First-principles data

Crystal & Space group & System & Theory & Volume per atom [Å³/atom] \\
\hline
Al$_{6}$P$_{4}$SbAs & No. 6 & - & PET-MAD-S 1.6+D3(BJ) (machine-learned potential) & 21.9 \\
K$_{3}$TeF & No. 221 & (001)-plane biaxial strain: -2.4% & PBE+D3(BJ) & 27.6 \\